First-principles data

the gas-phase protolysis In(NH2)Cl2 + NH3 → In(NH2)2Cl + HCl was studied in collision-limit rate theory on ωB97M-V//ωB97X-D3(BJ) (remark: this method missed its lab check on rates; no saddle was found, and the real rate may be far lower), where its log10 of an upper bound on the rate constant in cm³ molecule⁻¹ s⁻¹ (100 °C, high-pressure limit) equals -23.1, its log10 of an upper bound on the rate constant in cm³ molecule⁻¹ s⁻¹ (200 °C, high-pressure limit) equals -20.1, its log10 of an upper bound on the rate constant in cm³ molecule⁻¹ s⁻¹ (300 °C, high-pressure limit) equals -18.1 and its log10 of an upper bound on the rate constant in cm³ molecule⁻¹ s⁻¹ (400 °C, high-pressure limit) equals -16.7.
the gas-phase ligand exchange ScCp2Cl + AlCl3 → ScCpCl2 + AlCpCl2 was studied in collision-limit rate theory on ωB97M-V//ωB97X-D3(BJ) (remark: not checked against measurements; no saddle was found, and the real rate may be far lower; the pair may be trapped as a complex), where its log10 of an upper bound on the rate constant in cm³ molecule⁻¹ s⁻¹ (100 °C, high-pressure limit) equals -15.2, its log10 of an upper bound on the rate constant in cm³ molecule⁻¹ s⁻¹ (200 °C, high-pressure limit) equals -13.7, its log10 of an upper bound on the rate constant in cm³ molecule⁻¹ s⁻¹ (300 °C, high-pressure limit) equals -12.6 and its log10 of an upper bound on the rate constant in cm³ molecule⁻¹ s⁻¹ (400 °C, high-pressure limit) equals -11.9.
the gas-phase protolysis AlF3 + CH3CH2OH → Al(CH3CH2O)F2 + HF was studied in collision-limit rate theory on PW6B95-D3(BJ)//ωB97X-D3(BJ) (remark: the same calculation in ωB97M-V missed its lab check on rates; no saddle was found, and the real rate may be far lower; the pair may be trapped as a complex), where its log10 of an upper bound on the rate constant in cm³ molecule⁻¹ s⁻¹ (100 °C, high-pressure limit) equals -15.0, its log10 of an upper bound on the rate constant in cm³ molecule⁻¹ s⁻¹ (200 °C, high-pressure limit) equals -13.9, its log10 of an upper bound on the rate constant in cm³ molecule⁻¹ s⁻¹ (300 °C, high-pressure limit) equals -13.1 and its log10 of an upper bound on the rate constant in cm³ molecule⁻¹ s⁻¹ (400 °C, high-pressure limit) equals -12.6.
the gas-phase protolysis Co(acac)2 + CH3CH(CH3)OH → Co(CH3CH(CH3)O)(acac) + Hacac (Hacac: acetylacetone (enol), acac: acetylacetonate) was studied in collision-limit rate theory on r²SCAN-D4//ωB97X-D3(BJ) (remark: the same calculation in ωB97M-V missed its lab check on rates; no saddle was found, and the real rate may be far lower), where its log10 of an upper bound on the rate constant in cm³ molecule⁻¹ s⁻¹ (100 °C, high-pressure limit) equals -22.8, its log10 of an upper bound on the rate constant in cm³ molecule⁻¹ s⁻¹ (200 °C, high-pressure limit) equals -19.6, its log10 of an upper bound on the rate constant in cm³ molecule⁻¹ s⁻¹ (300 °C, high-pressure limit) equals -17.6 and its log10 of an upper bound on the rate constant in cm³ molecule⁻¹ s⁻¹ (400 °C, high-pressure limit) equals -16.1.
the gas-phase ligand exchange MnCp2 + AlH3 → MnHCp + AlH2Cp was studied in collision-limit rate theory on ωB97M-V//ωB97X-D3(BJ) (remark: not checked against measurements; no saddle was found, and the real rate may be far lower; a ground state's spin is unsure), where its log10 of an upper bound on the rate constant in cm³ molecule⁻¹ s⁻¹ (100 °C, high-pressure limit) equals -12.8, its log10 of an upper bound on the rate constant in cm³ molecule⁻¹ s⁻¹ (200 °C, high-pressure limit) equals -11.7, its log10 of an upper bound on the rate constant in cm³ molecule⁻¹ s⁻¹ (300 °C, high-pressure limit) equals -11.0 and its log10 of an upper bound on the rate constant in cm³ molecule⁻¹ s⁻¹ (400 °C, high-pressure limit) equals -10.4.
the homogeneous gas-phase protolytic reaction between Ga(CH$_{3}$O)$_{2}$F and CH$_{3}$OH producing Ga(CH$_{3}$O)$_{3}$ and HF was studied in collision-limit rate theory on CCSD(T)//ωB97X-D3(BJ) (remark: the same calculation in ωB97M-V missed its lab check on rates; no saddle was found, and the real rate may be far lower), where its log10 of an upper bound on the rate constant in cm³ molecule⁻¹ s⁻¹ (100 °C, high-pressure limit) equals -13.2, its log10 of an upper bound on the rate constant in cm³ molecule⁻¹ s⁻¹ (200 °C, high-pressure limit) equals -12.6, its log10 of an upper bound on the rate constant in cm³ molecule⁻¹ s⁻¹ (300 °C, high-pressure limit) equals -12.2 and its log10 of an upper bound on the rate constant in cm³ molecule⁻¹ s⁻¹ (400 °C, high-pressure limit) equals -11.9.
Within collision-limit rate theory on ωB97M-V//ωB97X-D3(BJ), the gas-phase protolysis ZrHCl3 + H2 → ZrH2Cl2 + HCl (remark: this method missed its lab check on rates; no saddle was found, and the real rate may be far lower) is found to have a log10 of an upper bound on the rate constant in cm³ molecule⁻¹ s⁻¹ (100 °C, high-pressure limit) of -35.3, a log10 of an upper bound on the rate constant in cm³ molecule⁻¹ s⁻¹ (200 °C, high-pressure limit) of -29.4, a log10 of an upper bound on the rate constant in cm³ molecule⁻¹ s⁻¹ (300 °C, high-pressure limit) of -25.6 and a log10 of an upper bound on the rate constant in cm³ molecule⁻¹ s⁻¹ (400 °C, high-pressure limit) of -22.9.
the gas-phase ligand exchange MgCp2 + AlCl3 → MgCpCl + AlCpCl2 was studied in collision-limit rate theory on PBE0-D3(BJ)//ωB97X-D3(BJ) (remark: not checked against measurements; no saddle was found, and the real rate may be far lower; the pair may be trapped as a complex), where its log10 of an upper bound on the rate constant in cm³ molecule⁻¹ s⁻¹ (100 °C, high-pressure limit) equals -9.6, its log10 of an upper bound on the rate constant in cm³ molecule⁻¹ s⁻¹ (200 °C, high-pressure limit) equals -9.6, its log10 of an upper bound on the rate constant in cm³ molecule⁻¹ s⁻¹ (300 °C, high-pressure limit) equals -9.5 and its log10 of an upper bound on the rate constant in cm³ molecule⁻¹ s⁻¹ (400 °C, high-pressure limit) equals -9.5.
the homogeneous gas-phase protolytic reaction between Ru(OH)Cl(CO)$_{3}$ and H$_{2}$O producing Ru(OH)$_{2}$(CO)$_{3}$ and HCl was studied in collision-limit rate theory on ωB97M-V//ωB97X-D3(BJ) (remark: this method missed its lab check on rates; no saddle was found, and the real rate may be far lower), where its log10 of an upper bound on the rate constant in cm³ molecule⁻¹ s⁻¹ (100 °C, high-pressure limit) equals -22.2, its log10 of an upper bound on the rate constant in cm³ molecule⁻¹ s⁻¹ (200 °C, high-pressure limit) equals -19.4, its log10 of an upper bound on the rate constant in cm³ molecule⁻¹ s⁻¹ (300 °C, high-pressure limit) equals -17.6 and its log10 of an upper bound on the rate constant in cm³ molecule⁻¹ s⁻¹ (400 °C, high-pressure limit) equals -16.3.
Within collision-limit rate theory on PBE0-D3(BJ)//ωB97X-D3(BJ), the gas-phase ligand exchange Al(C2H5)2F + Zn(C2H5)2 → Al(C2H5)3 + Zn(C2H5)F (remark: not checked against measurements; no saddle was found, and the real rate may be far lower) is found to have a log10 of an upper bound on the rate constant in cm³ molecule⁻¹ s⁻¹ (100 °C, high-pressure limit) of -22.0, a log10 of an upper bound on the rate constant in cm³ molecule⁻¹ s⁻¹ (200 °C, high-pressure limit) of -19.4, a log10 of an upper bound on the rate constant in cm³ molecule⁻¹ s⁻¹ (300 °C, high-pressure limit) of -17.8 and a log10 of an upper bound on the rate constant in cm³ molecule⁻¹ s⁻¹ (400 °C, high-pressure limit) of -16.6.
Within collision-limit rate theory on r²SCAN-D4//ωB97X-D3(BJ), the bimolecular oxidative-addition reaction between Pt(CH$_{3}$)$_{2}$(CO)(g) and SiH$_{2}$Cl$_{2}$(g) producing PtH(SiHCl$_{2}$)(CH$_{3}$)$_{2}$(CO)(g) (remark: the same calculation in ωB97M-V missed its lab check on rates; no saddle was found, and the real rate may be far lower; may be far slower at low pressure; the bond is only partly broken in the product) is found to have a log10 of an upper bound on the rate constant in cm³ molecule⁻¹ s⁻¹ (100 °C, high-pressure limit) of -9.6, a log10 of an upper bound on the rate constant in cm³ molecule⁻¹ s⁻¹ (200 °C, high-pressure limit) of -9.5, a log10 of an upper bound on the rate constant in cm³ molecule⁻¹ s⁻¹ (300 °C, high-pressure limit) of -9.5 and a log10 of an upper bound on the rate constant in cm³ molecule⁻¹ s⁻¹ (400 °C, high-pressure limit) of -9.5.
the homogeneous gas-phase protolytic reaction between MoH$_{2}$Cl$_{2}$ and H$_{2}$ producing MoH$_{3}$Cl and HCl was studied in collision-limit rate theory on PW6B95-D3(BJ)//ωB97X-D3(BJ) (remark: the same calculation in ωB97M-V missed its lab check on rates; no saddle was found, and the real rate may be far lower), where its log10 of an upper bound on the rate constant in cm³ molecule⁻¹ s⁻¹ (100 °C, high-pressure limit) equals -28.7, its log10 of an upper bound on the rate constant in cm³ molecule⁻¹ s⁻¹ (200 °C, high-pressure limit) equals -24.4, its log10 of an upper bound on the rate constant in cm³ molecule⁻¹ s⁻¹ (300 °C, high-pressure limit) equals -21.6 and its log10 of an upper bound on the rate constant in cm³ molecule⁻¹ s⁻¹ (400 °C, high-pressure limit) equals -19.7.
Within collision theory for hard spheres 5 Å across, InH$_{2}$(CH$_{3}$) + BH$_{3}$ → InH$_{3}$ + BH$_{2}$CH$_{3}$ (gas-phase ligand exchange) (remark: not checked against measurements; no saddle was found, and the real rate may be far lower) is found to have a log10 of an upper bound on the rate constant in cm³ molecule⁻¹ s⁻¹ (100 °C, high-pressure limit) of -9.2, a log10 of an upper bound on the rate constant in cm³ molecule⁻¹ s⁻¹ (200 °C, high-pressure limit) of -9.2, a log10 of an upper bound on the rate constant in cm³ molecule⁻¹ s⁻¹ (300 °C, high-pressure limit) of -9.1 and a log10 of an upper bound on the rate constant in cm³ molecule⁻¹ s⁻¹ (400 °C, high-pressure limit) of -9.1.
the gas-phase reaction of YCl$_{3}$ with (CH$_{3}$)$_{3}$CNH$_{2}$ to form Y((CH$_{3}$)$_{3}$CNH)Cl$_{2}$ by proton transfer and HCl elimination was studied in collision-limit rate theory on CCSD(T)//ωB97X-D3(BJ) (remark: the same calculation in ωB97M-V missed its lab check on rates; no saddle was found, and the real rate may be far lower; the pair may be trapped as a complex), where its log10 of an upper bound on the rate constant in cm³ molecule⁻¹ s⁻¹ (100 °C, high-pressure limit) equals -24.3, its log10 of an upper bound on the rate constant in cm³ molecule⁻¹ s⁻¹ (200 °C, high-pressure limit) equals -21.3, its log10 of an upper bound on the rate constant in cm³ molecule⁻¹ s⁻¹ (300 °C, high-pressure limit) equals -19.3 and its log10 of an upper bound on the rate constant in cm³ molecule⁻¹ s⁻¹ (400 °C, high-pressure limit) equals -17.9.
Within collision-limit rate theory on ωB97M-V//ωB97X-D3(BJ), the gas-phase ligand exchange ScCp2Cl + GeH4 → ScHCp2 + GeH3Cl (remark: not checked against measurements; no saddle was found, and the real rate may be far lower) is found to have a log10 of an upper bound on the rate constant in cm³ molecule⁻¹ s⁻¹ (100 °C, high-pressure limit) of -29.6, a log10 of an upper bound on the rate constant in cm³ molecule⁻¹ s⁻¹ (200 °C, high-pressure limit) of -25.1, a log10 of an upper bound on the rate constant in cm³ molecule⁻¹ s⁻¹ (300 °C, high-pressure limit) of -22.2 and a log10 of an upper bound on the rate constant in cm³ molecule⁻¹ s⁻¹ (400 °C, high-pressure limit) of -20.1.
the gas-phase reaction of Al(CH$_{3}$)$_{2}$Cl with (CH$_{3}$)$_{3}$CNH$_{2}$ to form Al((CH$_{3}$)$_{3}$CNH)(CH$_{3}$)$_{2}$ by proton transfer and HCl elimination was studied in collision-limit rate theory on ωB97M-V//ωB97X-D3(BJ) (remark: this method missed its lab check on rates; no saddle was found, and the real rate may be far lower), where its log10 of an upper bound on the rate constant in cm³ molecule⁻¹ s⁻¹ (100 °C, high-pressure limit) equals -21.9, its log10 of an upper bound on the rate constant in cm³ molecule⁻¹ s⁻¹ (200 °C, high-pressure limit) equals -19.6, its log10 of an upper bound on the rate constant in cm³ molecule⁻¹ s⁻¹ (300 °C, high-pressure limit) equals -18.1 and its log10 of an upper bound on the rate constant in cm³ molecule⁻¹ s⁻¹ (400 °C, high-pressure limit) equals -17.0.
WH$_{2}$Cl$_{4}$ + BH$_{3}$ → WH$_{3}$Cl$_{3}$ + BH$_{2}$Cl (gas-phase ligand exchange) was studied in collision theory for hard spheres 5 Å across (remark: not checked against measurements; no saddle was found, and the real rate may be far lower), where its log10 of an upper bound on the rate constant in cm³ molecule⁻¹ s⁻¹ (100 °C, high-pressure limit) equals -9.2, its log10 of an upper bound on the rate constant in cm³ molecule⁻¹ s⁻¹ (200 °C, high-pressure limit) equals -9.2, its log10 of an upper bound on the rate constant in cm³ molecule⁻¹ s⁻¹ (300 °C, high-pressure limit) equals -9.1 and its log10 of an upper bound on the rate constant in cm³ molecule⁻¹ s⁻¹ (400 °C, high-pressure limit) equals -9.1.
the gas-phase ligand exchange ZnCl2 + Al(N(CH3)2)3 → Zn(N(CH3)2)Cl + Al(N(CH3)2)2Cl was studied in collision-limit rate theory on PW6B95-D3(BJ)//ωB97X-D3(BJ) (remark: not checked against measurements; no saddle was found, and the real rate may be far lower; the pair may be trapped as a complex), where its log10 of an upper bound on the rate constant in cm³ molecule⁻¹ s⁻¹ (100 °C, high-pressure limit) equals -12.4, its log10 of an upper bound on the rate constant in cm³ molecule⁻¹ s⁻¹ (200 °C, high-pressure limit) equals -11.3, its log10 of an upper bound on the rate constant in cm³ molecule⁻¹ s⁻¹ (300 °C, high-pressure limit) equals -10.7 and its log10 of an upper bound on the rate constant in cm³ molecule⁻¹ s⁻¹ (400 °C, high-pressure limit) equals -10.3.
TiH$_{3}$Cl + BH$_{3}$ → TiH$_{4}$ + BH$_{2}$Cl (gas-phase ligand exchange) was studied in collision-limit rate theory on PBE0-D3(BJ)//ωB97X-D3(BJ) (remark: not checked against measurements; no saddle was found, and the real rate may be far lower; the pair may be trapped as a complex), where its log10 of an upper bound on the rate constant in cm³ molecule⁻¹ s⁻¹ (100 °C, high-pressure limit) equals -25.3, its log10 of an upper bound on the rate constant in cm³ molecule⁻¹ s⁻¹ (200 °C, high-pressure limit) equals -21.9, its log10 of an upper bound on the rate constant in cm³ molecule⁻¹ s⁻¹ (300 °C, high-pressure limit) equals -19.7 and its log10 of an upper bound on the rate constant in cm³ molecule⁻¹ s⁻¹ (400 °C, high-pressure limit) equals -18.1.
Within collision-limit rate theory on r²SCAN-D4//ωB97X-D3(BJ), Hf(CH$_{3}$)$_{2}$I$_{2}$ + Al(CH$_{3}$)$_{3}$ → Hf(CH$_{3}$)$_{3}$I + Al(CH$_{3}$)$_{2}$I (gas-phase ligand exchange) (remark: not checked against measurements; no saddle was found, and the real rate may be far lower) is found to have a log10 of an upper bound on the rate constant in cm³ molecule⁻¹ s⁻¹ (100 °C, high-pressure limit) of -12.9, a log10 of an upper bound on the rate constant in cm³ molecule⁻¹ s⁻¹ (200 °C, high-pressure limit) of -12.0, a log10 of an upper bound on the rate constant in cm³ molecule⁻¹ s⁻¹ (300 °C, high-pressure limit) of -11.4 and a log10 of an upper bound on the rate constant in cm³ molecule⁻¹ s⁻¹ (400 °C, high-pressure limit) of -11.0.
Within collision-limit rate theory on PW6B95-D3(BJ)//ωB97X-D3(BJ), the homogeneous gas-phase protolytic reaction between HfH$_{3}$Cl and H$_{2}$ producing HfH$_{4}$ and HCl (remark: the same calculation in ωB97M-V missed its lab check on rates; no saddle was found, and the real rate may be far lower) is found to have a log10 of an upper bound on the rate constant in cm³ molecule⁻¹ s⁻¹ (100 °C, high-pressure limit) of -39.1, a log10 of an upper bound on the rate constant in cm³ molecule⁻¹ s⁻¹ (200 °C, high-pressure limit) of -32.7, a log10 of an upper bound on the rate constant in cm³ molecule⁻¹ s⁻¹ (300 °C, high-pressure limit) of -28.6 and a log10 of an upper bound on the rate constant in cm³ molecule⁻¹ s⁻¹ (400 °C, high-pressure limit) of -25.6.
ScBr$_{3}$ + In(CH$_{3}$)$_{3}$ → Sc(CH$_{3}$)Br$_{2}$ + In(CH$_{3}$)$_{2}$Br (gas-phase ligand exchange) was studied in collision-limit rate theory on PW6B95-D3(BJ)//ωB97X-D3(BJ) (remark: not checked against measurements; no saddle was found, and the real rate may be far lower; the pair may be trapped as a complex), where its log10 of an upper bound on the rate constant in cm³ molecule⁻¹ s⁻¹ (100 °C, high-pressure limit) equals -14.1, its log10 of an upper bound on the rate constant in cm³ molecule⁻¹ s⁻¹ (200 °C, high-pressure limit) equals -12.9, its log10 of an upper bound on the rate constant in cm³ molecule⁻¹ s⁻¹ (300 °C, high-pressure limit) equals -12.2 and its log10 of an upper bound on the rate constant in cm³ molecule⁻¹ s⁻¹ (400 °C, high-pressure limit) equals -11.6.
the homogeneous gas-phase protolytic reaction between ReCl$_{5}$ and HCOOH producing Re(HCOO)Cl$_{4}$ and HCl was studied in collision-limit rate theory on PW6B95-D3(BJ)//ωB97X-D3(BJ) (remark: the same calculation in ωB97M-V missed its lab check on rates; no saddle was found, and the real rate may be far lower; strong spin-orbit coupling is left out), where its log10 of an upper bound on the rate constant in cm³ molecule⁻¹ s⁻¹ (100 °C, high-pressure limit) equals -11.4, its log10 of an upper bound on the rate constant in cm³ molecule⁻¹ s⁻¹ (200 °C, high-pressure limit) equals -11.2, its log10 of an upper bound on the rate constant in cm³ molecule⁻¹ s⁻¹ (300 °C, high-pressure limit) equals -11.1 and its log10 of an upper bound on the rate constant in cm³ molecule⁻¹ s⁻¹ (400 °C, high-pressure limit) equals -11.0.
Within collision-limit rate theory on r²SCAN-D4//ωB97X-D3(BJ), the gas-phase ligand exchange ScCp2Cl + AlH3 → ScHCpCl + AlH2Cp (remark: not checked against measurements; no saddle was found, and the real rate may be far lower; the pair may be trapped as a complex) is found to have a log10 of an upper bound on the rate constant in cm³ molecule⁻¹ s⁻¹ (100 °C, high-pressure limit) of -25.9, a log10 of an upper bound on the rate constant in cm³ molecule⁻¹ s⁻¹ (200 °C, high-pressure limit) of -22.0, a log10 of an upper bound on the rate constant in cm³ molecule⁻¹ s⁻¹ (300 °C, high-pressure limit) of -19.4 and a log10 of an upper bound on the rate constant in cm³ molecule⁻¹ s⁻¹ (400 °C, high-pressure limit) of -17.5.